VASP (PBE) gives garnet phosphor {Ca6Lu6}[Al5Zr3](Al9Si3)O48 activated with cerium an optical emission energy of 2.598 eV and a vibrational broadening at 300 K of 214 meV.